We ran GGA-PBEsol on MoCrBi₄ (space group No. 5) (uniaxial strain ∥ [001]: +1%) and found that its calculated energy gap is 0.00 eV.